Compound; Space group; Case; Functional; Remark; Result
GaNb₃C; Cmcm; hafnium on the niobium site (HfNb) (14-fold site), substituted fraction x = 1/18; r2SCAN meta-GGA; -; N(E) within ~0.4 eV of E_F 0.429 states/eV per atom
Ta₂PdTe₆; C2/m; freestanding sheet, 2 ML; r2SCAN meta-GGA; -; N(E) within ~0.2 eV of E_F 0.234 states/eV per atom
InAuNiSn; P3m1; neutral In-on-Ni antisite (next to 2 Au, 3 In and 3 Sn), 36-atom cell, from the pure elements; r2SCAN meta-GGA; -; energy of formation 1.20 eV
Ho₂SbO₂; I4/mmm; (100) surface plane, 3.8 Å slab; GGA-PBEsol; -; "N(E) within ~0.2 eV of E_F 0.977 states/eV per atom; largest on-site spin moment 3.729 Bohr magnetons"
MoPtNi2; I4/mmm; neutral Ni vacancy, 32-atom cell, from the pure elements; vdW-DF-cx; doubtful: it includes the strain energy of another functional's geometry; energy of formation 2.05 eV
ZnCd₃SSe₃; Pm; neutral zinc monovacancy (VZn), calculated in a cell of 32 atoms; r2SCAN meta-GGA; -; "calculated largest gap near E_F 1.465 eV; calculated energy of the lowest unoccupied state relative to the highest occupied state 0.000 eV"
AgH₃NBr; P2₁/m; (010) surface plane, 5.9 Å slab; GGA-PBEsol; -; E_vac − E_VBM 5.19 eV
Mo₃Ta₂; P4/mmm; (110) surface plane, 4.5 Å slab; r2SCAN+SOC; doubtful: it includes the strain energy of another functional's geometry; surface formation energy 2.99 J/m^2
Al₈AgY₂; Cmmm; zinc on the aluminum site (ZnAl) (site 2 of 3), substituted fraction x = 1/24; MS-PBEl; doubtful: it includes the strain energy of another functional's geometry; substitution energy E_sub -0.02 eV
V₂NbTa₃C₆; P3m1; neutral carbon monovacancy (v_C) (site 1 of 6), calculated in a cell of 48 atoms; r2SCAN+D3(BJ); -; N(E) within ~0.4 eV of E_F 0.390 states/eV per atom
Cr₂CoSe₄; C2/m; (110) surface plane, 3.4 Å slab; GGA-PBEsol; doubtful; net spin moment 0.56 Bohr magnetons per atom
RhRuZr₄; P4/mmm; -; HSE06 hybrid DFT; -; calculated E_g 0.00 eV
Ga₄InPt₃Ca₂; C222; zinc on the gallium site (ZnGa) (site 1 of 3), substituted fraction x = 1/12; HSE06 hybrid DFT; -; N(E) within ~0.4 eV of E_F 0.370 states/eV per atom
InCu₃Au; Imma; (001) surface plane, 19.1 Å slab; DFT-LDA; -; workfunction 4.51 eV
ZnCu₂I₄; I4̄2m; calcium on the copper site (CaCu), substituted fraction x = 1/10; r2SCAN meta-GGA; doubtful; substitution energy E_sub -1.35 eV
Al₃ZnSr₂; Cm; -; PET-OMat-S (machine-learned potential); -; mean atomic volume 24.8 Å3/atom